Calculated properties

| Crystal | Space group | Method | Remark | Result |
|---|---|---|---|---|
| Nb6VGe | Pm-3 | DFT-r2SCAN | - | net spin moment 0.10 μ_B/atom |
| BaSb2O6 | #162 | DFT-r2SCAN | - | bulk modulus 96 GPa |
| ScTiPt2 | #11 | DFT-r2SCAN | - | crystal density 11.57 g cm⁻³; energy above the lowest-energy combination of other phases 34 meV/atom; cohesive energy 6.15 eV atom⁻¹; density of states at the Fermi level 0.82 per eV per atom |
| MgTi2VN4 | #13 | DFT-r2SCAN | - | average volume per atom 9.5 A^3/atom |
| Bi2GeTe4 (0001) surface | #166 | r²SCAN+rVV10 | - | surface energy per unit area 0.15 J m⁻² |
| Mg14ZnFeO16 | #47 | r²SCAN+U | - | net spin moment 0.00 μ_B/atom |
| CaRuInGe2 | #57 | DFT-r2SCAN | - | net spin moment 0.00 μ_B/atom |
| Cu2CdO4 | #227 | r²SCAN+U | - | ΔH_f -0.77 eV atom⁻¹ |
| TbTiVN4 | #91 | DFT-r2SCAN | - | crystal density 6.06 g cm⁻³; energy above the lowest-energy combination of other phases 279 meV/atom |
| Ti4GeSi7 | #24 | DFT-r2SCAN | - | average volume per atom 14.2 A^3/atom |
| AlCO4 | P-3 | r²SCAN+rVV10 | - | theoretical smallest direct gap 3.65 eV |
| NaNi4O8 | #12 | DFT-r2SCAN | - | resistivity × mean free path (ρλ) 37.7 10⁻¹⁶ Ω m²; ρλ figure of merit along the optimum axis 29.0 10⁻¹⁶ Ω m²; (ρλ)_max (worst axis) 71.3 10⁻¹⁶ Ω m²; spin polarization of the current (negative for minority spin) 100 % |
| Sm2CrN3 | #71 | DFT-r2SCAN | 4f moments left out | net spin moment 0.00 μ_B/atom |
| FeMo2O4 | #141 | r²SCAN+U | - | average volume per atom 12.2 A^3/atom |
| Sc2Ge2TeF13 | #2 | r²SCAN+rVV10 | - | ΔH_f -3.17 eV atom⁻¹ |
| Cr2GeO5 | #15 | DFT-HSE06 | - | theoretical energy band gap 4.29 eV |